DFT results

(101) face of α-cristobalite SiO₂ with 4.9 OCH₃ per square nanometre, recoil ejection of SiO(CH3) from the surface, one run with SiO(CH₃) recoiling as a unit at an initial 31.68 eV along the outward normal, bound to the surface by 3 Si–O bonds, its Si starting 3.33 Å below the uppermost atom, 1.63 nm² supercell at 0 K; r²SCAN molecular dynamics; maximum retarding force on the recoiling SiO(CH₃) fragment: 12.26 eV/Å; outward z-displacement of SiO(CH₃) at the point of maximum force: 1.01 Å; θ of ejected SiO(CH₃) (from the normal, on clearing the surface): 16 °; translational kinetic energy of SiO(CH₃) parallel to the surface at the moment of escape: 0.65 eV; KE_rot + KE_vib of SiO(CH₃) as it clears the surface: 2.38 eV; kinetic energy of the substrate when the SiO(CH₃) group clears the surface: 1.54 eV